Simulation summary

formula; symmetry; system; method; remark; result
palladium silicide PdSi; Pnma; 0.2 at.% excess Si; PBEsol + transition-state theory with r2SCAN vibrations; "the same calculation in r2SCAN missed its lab check on diffusion in compounds; a lower path may exist"; "Arrhenius activation energy at 300 °C of the net-transport (not tracer) diffusivity of Pd (along a) 2.22 eV; log10 of the net-transport (not tracer) diffusivity of Pd in cm²/s at 100 °C (along a) -33.9; log10 of the net-transport (not tracer) diffusivity of Pd in cm²/s at 300 °C (along a) -23.6; log10 of the net-transport (not tracer) diffusivity of Pd in cm²/s at 400 °C (along a) -20.6"
intermetallic Pd2Al3; P-3m1; stoichiometric crystal; PBEsol + transition-state theory with r2SCAN vibrations; "the same calculation in r2SCAN missed its lab check on diffusion in compounds; a lower path may exist"; "Arrhenius activation energy at 300 °C of the net-transport (not tracer) diffusivity of Pd (in the basal plane) 2.57 eV; log10 of the net-transport (not tracer) diffusivity of Pd in cm²/s at 100 °C (in the basal plane) -34.4; log10 of the net-transport (not tracer) diffusivity of Pd in cm²/s at 300 °C (in the basal plane) -22.3; log10 of the net-transport (not tracer) diffusivity of Pd in cm²/s at 400 °C (in the basal plane) -18.9"
palladium silicide Pd2Si; P-62m; stoichiometric crystal; PBEsol + transition-state theory with r2SCAN vibrations; "the same calculation in r2SCAN missed its lab check on diffusion in compounds; the crystal distorts easily, so it may depend on the cell; a lower path may exist"; Arrhenius activation energy at 300 °C of the net-transport (not tracer) diffusivity of Pd (along c) 2.01 eV
intermetallic PdAl; P2_13; 0.2 at.% excess Pd; PBEsol + transition-state theory with r2SCAN vibrations; the same calculation in r2SCAN missed its lab check on diffusion in compounds; "Arrhenius activation energy at 300 °C of the net-transport (not tracer) diffusivity of Pd 2.08 eV; log10 of the net-transport (not tracer) diffusivity of Pd in cm²/s at 100 °C -33.0; log10 of the net-transport (not tracer) diffusivity of Pd in cm²/s at 300 °C -23.2; log10 of the net-transport (not tracer) diffusivity of Pd in cm²/s at 400 °C -20.5"